CoMnLa [Imma, #74], biaxial ε∥ = +3%, (001) plane by LAK -> density of states within about 0.2 eV of the Fermi level 0.763 states/eV per atom, spin polarisation near the Fermi level -41.25 %, largest spin moment on one atom 3.499 μB